Q: What does ωB97M-V/SMD//B3LYP-D4 with no outer waters give for aqueous [Ce(C2H6O7P2)(OH)(H2O)5]⁺ (dodecahedral, singlet, ligand bound by 2 phosphoryl O, protonated at alcohol O and phosphoryl O ×2; ligand, in any protonation state: 1-hydroxyethane-1,1-diphosphonate)?
A: The min. WBO(Ce–O_phosphoryl) is 0.71, the highest Ce–phosphoryl O Wiberg bond index to the ligand is 0.73, the WBO(Ce–OH) is 1.27, the minimum Ce–water Wiberg bond order is 0.26 and the highest WBI among the Ce–H2O bonds is 0.35.